Simulation summary

1. Rh$_{5}$B$_{4}$ (P6$_{3}$/mmc, No. 194): DFT-r2SCAN mismatch between the occupied Rh d states and those of Cu 1.04 eV
2. YRhB (C2/c, No. 15): DFT-r2SCAN mismatch between the occupied Rh d states and those of Cu 0.32 eV
3. ScRhP (P$\bar{6}$2m, No. 189): DFT-r2SCAN mismatch between the occupied Rh d states and those of Cu 0.67 eV